Calculated properties

We ran DFT-HSE06 on tetragonal LiCuAl$_{2}$Se$_{4}$ (lithium copper aluminum selenide) (I-4) and found that its calculated energy band gap is 3.05 eV.